Computed values

Compound	Symmetry	Case	Method	Remark	Result
Ga4NPAs2	Amm2, #38	neutral As_{Ga} (next to 2 As and 2 P), 32-atom cell, from the pure elements	DFT (r2SCAN)	-	defect formation energy 1.60 eV
Ba4Zn2In(10-11) slab	R-3m, #166	14.6 Å film	hybrid DFT (HSE06)	-	N(E) within ~0.2 eV of E_F 0.764 states/eV per atom
Ge5Si5C2	P3m1	neutral Si vacancy (next to 3 C and 1 Ge), 36-atom cell, from the pure elements	WC	doubtful: it includes the strain energy of another functional's geometry	defect formation energy 0.74 eV
CaAu2	Imma, #74	neutral N_{i}, 24-atom cell, Ca-rich	DFT (LDA)	doubtful: it includes the strain energy of another functional's geometry	defect formation energy 0.43 eV
MgYSn2	P4/mmm, #123	neutral Mg_{Sn}, 32-atom cell	r²SCAN+SOC	-	N(E) within ~0.4 eV of E_F 0.445 states/eV per atom
CoAl5(10-10) slab	P-3m1, #164	12.1 Å film	HISS	-	net magnetization 0.22 μB per atom
Mg4Zn4S5Se3	P3m1	neutral Zn vacancy (site 1 of 4), 48-atom cell, from the pure elements	r²SCAN+rVV10	-	defect formation energy 4.67 eV
Mn3Ga2Al2	-	(100) film, about 8 Å thick (on the ordered crystal's own axes), with Sn for the outermost Al	HISS	doubtful	electron work function 4.63 eV
K2BaCuN6O12	Fmmm, #69	neutral V_{O} (site 3 of 3), 44-atom cell	DFT (r2SCAN)	doubtful	net spin magnetic moment per cell 0.000 μB
SnMoS3Se	C2/m, #12	nanosheet, 1 layer	HISS	doubtful	ionization potential (IP) 6.39 eV
LaAuCu4	F-43m, #216	Pt_{Au}, 1 in 4	DFT (LDA)	-	N(E) within ~0.4 eV of E_F 0.477 states/eV per atom
TaWMo14	P4/mmm	neutral Ta-on-Mo antisite (site 5 of 5), 32-atom cell, from the pure elements	DFT-PBEsol	-	defect formation energy -0.41 eV
CoPtNi3Al5	P4mm, #99	neutral V_{Al} (site 5 of 5), 40-atom cell	DFT (r2SCAN)	-	N(E) within ~0.4 eV of E_F 0.469 states/eV per atom
IrCo10Ni3	P3m1, #156	-	SOGGA	doubtful: it includes the strain energy of another functional's geometry	ΔE_f 0.05 eV per atom
SrCa2Ag9	C2/m	neutral Ca interstitial, 36-atom cell	DFT-PBEsol	-	N(E) within ~0.4 eV of E_F 0.459 states/eV per atom
V10Ga6C	P-31m, #162	Ta_{V} (site 1 of 3), 1 in 20	DFT (r2SCAN)	-	cell parameter a 7.317 angstrom; unit-cell edge length c 4.910 angstrom; average distance from the impurity site to the 8 nearest atoms 2.593 angstrom; relative change in volume per atom 1.518 %